Simulation summary

We ran mBJ on Ca2Al2SiGeO8F2 (space group #5) and found that its computed E_g is 7.10 eV.
When the (010) surface of Ca3Ga2Ge2 (space group Immm) (8.9 Å film) is calculated with DFT-r2SCAN, the computed E_g is 0.00 eV.
When the (100) surface plane of dysprosium manganese germanide DyMn2Ge2 (space group #139) (3.9-Å-thick slab) is calculated with PBEsol+DMFT (remark: 4f levels left out), the computed E_g is 0.00 eV.
When Rb2TeO2F4 (space group #87) is calculated with DFT-HSE06, the computed E_g is 5.42 eV.
We ran DFT-r2SCAN on SrTeO4 (space group Pbcn) and found that its computed E_g is 3.18 eV.
We ran HSEsol on the rubidium cadmium oxide Rb2CdO2 (space group #60) and found that its computed E_g is 2.58 eV.
When a freestanding sheet of aluminium thiophosphate (AlPS4) (space group #12) (1L) is calculated with r2SCAN+D3(BJ), the computed E_g is 2.57 eV.
When intermetallic TaPtCuZn (space group #216) is calculated with DFT-PBEsol, the computed E_g is 0.00 eV.
When a (110)-oriented intermetallic AgCu2 surface (space group #139) (3.8-Å-thick slab) is calculated with DFT-PBEsol, the computed E_g is 0.00 eV.
We ran mTASK on a freestanding sheet of Re2STe3 (space group #2) (number of layers: 2) and found that its computed E_g is 1.11 eV.
When the barium indium gallium germanide BaInGa2Ge (space group #5) is calculated with HISS+SOC, the computed E_g is 0.00 eV.
We ran DFT-PBEsol on zinc blende ZnPo and found that its computed E_g is 0.00 eV.